According to harmonic transition-state theory on r²SCAN+rVV10//rev-vdW-DF2, the reaction CH3OH* → CH2OH* + H* on Ru(0001) precovered with 5.9 CO per nm² (1.02 nm² cell) (remark: the same calculation in rev-vdW-DF2 missed its lab check on clean surfaces' barriers; any barrier to entering the layer is left out) has a common logarithm of the reaction probability per surface collision from the gas phase at 300 °C, layer blocking not included of -0.5.
According to harmonic transition-state theory on RPBE//rev-vdW-DF2, (CH3)2NNH2* → N(CH3)2* + NH2* on PF3/Mo(110) (PF3 precoverage = 3.6 nm⁻²) (1.12 nm² cell) (remark: any barrier to entering the layer is left out; may be too fast, as any rise to the separated fragments isn't counted) has a common logarithm of the reaction probability per surface collision from the gas phase at 300 °C, layer blocking not included of -3.1.
According to harmonic transition-state theory on rev-vdW-DF2, the elementary step (CH3)3CNH2* → CH3C(CH2)(CH3)NH2* + H* on PF3-covered Rh(111) with 3.0 preadsorbed PF3 per nm² (1.01 nm² cell) (remark: this method missed its lab check on clean surfaces' barriers; any barrier to entering the layer is left out; may be too fast, as any rise to the separated fragments isn't counted) has a common logarithm of the reaction probability per surface collision from the gas phase at 300 °C, layer blocking not included of 0.0.
At the harmonic transition-state theory on RPBE//rev-vdW-DF2 level, the surface reaction HCOOH* → HCO* + OH* on Ir(111) precovered with 1.9 (EtCp)/nm² (1.61 nm² cell) (remark: any barrier to entering the layer is left out) shows a common logarithm of the reaction probability per surface collision from the gas phase at 300 °C, layer blocking not included of -12.2.